Computed values

DFT (PBE) predicts that SrSi6N8 [Imm2] (remark: doubtful: it includes the strain energy of another functional's geometry) has a formation energy of -1.0 eV per atom.
DFT (PBEsol) predicts that orthorhombic SrEu [Cmmm] (+3% shear strain between [010] and [001]) has a mean distance to the nearest neighbour of 3.877 Å, a shortest distance from Sr to its first shell of neighbours of 3.877 Å and a longest distance from Sr to its first shell of neighbours of 3.884 Å.
DFT (PBE) predicts that hexagonal LiBeBi [P6<sub>3</sub>/mmc] has a volume of 21 Å³ per atom.
DFT (PBE) predicts that Sn2WReS8 [Pmm2] (remark: doubtful: it includes the strain energy of another functional's geometry) has a formation energy of -0.2 eV per atom.
WC predicts that Fe2CoCu [Pmmm] has a net magnetic moment of 1.5 μB per atom.
PET-OMat-S (machine-learned potential) gives Ti2SiN [R-3m] an elastic constant C44 of 23.30 GPa, a Poisson's ratio (Hill average) of 0.387, a longitudinal speed of sound in a polycrystal of 6.931 km/s, a transverse speed of sound in a polycrystal of 2.972 km/s and an elastic Debye temperature of 429.1 K.
GFN1-xTB (tight binding) predicts that orthorhombic SnSi<sub>11</sub> [C222] (+0.8% biaxial strain in the (001) plane) has a density of states within about 0.4 eV of the Fermi level of 0.510 states/eV per atom, an energy relative to the unstrained cell of 1.710 meV/atom and a mean in-plane stress, positive in tension of 1.959 GPa.
DFT (PBE) predicts that CdMnAsCl [R3m] (+2% biaxial strain in the (10-10) plane, other dimensions held) (remark: not the ground state) has a mean distance to the nearest neighbour of 2.569 Å, a shortest distance from Mn to its first shell of neighbours of 2.535 Å and a longest distance from Mn to its first shell of neighbours of 2.610 Å.
DFT (PBE) predicts that Mo10Ge3Si3 [Fmm2] (-0.8% uniaxial strain along [100]) has a volume of 15 Å³ per atom.
PET-OMat-S (machine-learned potential) gives cubic Ba<sub>2</sub>ZrTiO<sub>6</sub> [Fm-3m] (+0.5% biaxial strain in the (001) plane) a volume of 14 Å³ per atom.
PET-MAD-S 1.6+D3(BJ) (machine-learned potential) predicts that rhombohedral InSbSeTe<sub>2</sub> [R3m] has a lowest optical phonon at the zone centre (negative if imaginary) of 37.02 cm⁻¹.
EAM (force field) predicts that cubic FeCoNi<sub>2</sub> [Fm-3m] (remark: without LO-TO splitting) has a highest zone-center phonon frequency of 274 cm⁻¹.
HSE06@PBE gives tetragonal SrCaHf<sub>2</sub>O<sub>6</sub> [I-42m] a theoretical band gap of 6.0 eV.
DFT (PBEsol) predicts that rhombohedral InAlO<sub>3</sub> [R3c] has a theoretical smallest direct gap of 2.238 eV.
DFT-LDA gives monoclinic HfZr<sub>3</sub>Si<sub>4</sub> [Pm] (remark: doubtful: it includes the strain energy of another functional's geometry) a formation energy of -1.0 eV per atom.
HSE06@PBE gives orthorhombic Sn<sub>2</sub>GeSiO<sub>8</sub> [Cmmm] a theoretical band gap of 3.3 eV.